Calculated properties

tBuNH2 adsorbed on bare Mo(110), molecular adsorbate, areal density 0.89 nm⁻² by vdW-DF2 -> shortest bond from adsorbate N to surface Mo 2.45 Å